[r²SCAN+rVV10] amorphous SiOₓ with x = 1.5 (modelled as Si44O66), one H2O molecule, at one cell's lowest site, centred 2.61 Å from the nearest atom of the undisturbed glass, closest contact H to O 1.98 Å, at rest (remark: the glass is a bond-switching model): Bader charge q_mol of the molecule = 0.00 e, longest intramolecular bond length = 0.972 angstrom, Δr_max of the host atoms = 0.16 angstrom, strain energy stored in the glass = 0.09 eV
[r²SCAN+rVV10] densified amorphous SiO2, one triplet O2 molecule, at one cell's lowest site, centred 2.79 Å from the nearest atom of the undisturbed glass, closest contact O to O 2.75 Å, at rest (remark: the glass is a bond-switching model; the search can miss sites where the gas takes an electron or reacts): Bader charge q_mol of the molecule = -0.02 e, guest-to-free-molecule spin moment ratio = 0.99, molecular bond length = 1.225 angstrom, Δr_max of the host atoms = 0.06 angstrom, strain energy stored in the glass = 0.01 eV
[r²SCAN+rVV10] amorphous SiOCN with 11% H (modelled as Si40O40N18C10H14), one NH3 molecule, at one cell's bottleneck, in a ring of 10 Si, 3 N and 7 O atoms, centred 2.12 Å from the nearest atom of the undisturbed glass, closest contact H to H 1.96 Å, at the transition state (remark: the glass is a bond-switching model): Bader charge q_mol of the molecule = 0.02 e, longest intramolecular bond length = 1.017 angstrom, Δr_max of the host atoms = 0.25 angstrom, strain energy stored in the glass = 0.11 eV
[r²SCAN+rVV10] OSG network (SiCOH) of composition Si30C10O55H30 with a third as many CH3 groups as silicon atoms, one CO molecule, at one cell's lowest site, centred 2.58 Å from the nearest atom of the undisturbed glass, closest contact C to H 2.69 Å, at rest (remark: the glass is a bond-switching model): Bader charge q_mol of the molecule = -0.01 e, molecular bond length = 1.138 angstrom, Δr_max of the host atoms = 0.16 angstrom, strain energy stored in the glass = 0.01 eV
[r²SCAN+rVV10] a-SiOC (9 at.% C, H-free, Si42C10O64 supercell), one NH3 molecule, at one cell's bottleneck, in a ring of 9 Si, 2 C and 7 O atoms, centred 1.57 Å from the nearest atom of the undisturbed glass, closest contact H to O 1.70 Å, at the transition state (remark: the glass is a bond-switching model; for the intact gas, which may also react with the glass): Bader charge q_mol of the molecule = 0.03 e, longest intramolecular bond length = 1.023 angstrom, Δr_max of the host atoms = 0.89 angstrom, strain energy stored in the glass = 2.52 eV
[r²SCAN+rVV10] P-doped amorphous SiO2 (PSG) with eight Si atoms for every P atom (simulation cell Si32P4O74), one Cl2 molecule, at one cell's bottleneck, in a ring of 8 Si, 1 P and 9 O atoms, centred 2.17 Å from the nearest atom of the undisturbed glass, closest contact Cl to O 2.72 Å, at the transition state (remark: the glass is a bond-switching model): Bader charge q_mol of the molecule = 0.00 e, molecular bond length = 1.976 angstrom, Δr_max of the host atoms = 1.14 angstrom, strain energy stored in the glass = 0.95 eV
[r²SCAN+rVV10] a-Si:H supercell of composition H12Si108 (hydrogen atomic fraction 10%), one CO2 molecule, at one cell's lowest site, centred 2.8 Å from the nearest atom of the undisturbed glass, closest contact O to Si 2.87 Å, at rest (remark: a learned potential made the glass; for the intact gas, which may also react with the glass): Bader charge q_mol of the molecule = -0.18 e, longest intramolecular bond length = 1.169 angstrom, Δr_max of the host atoms = 0.16 angstrom, strain energy stored in the glass = 0.15 eV
[r²SCAN+rVV10] HfSiO4 glass, one N2 molecule, at one cell's bottleneck, in a ring of 4 Hf, 2 Si and 6 O atoms, centred 1.96 Å from the nearest atom of the undisturbed glass, closest contact N to O 2.51 Å, at the transition state (remark: a learned potential made the glass): Bader charge q_mol of the molecule = -0.06 e, molecular bond length = 1.114 angstrom, Δr_max of the host atoms = 0.57 angstrom, strain energy stored in the glass = 0.50 eV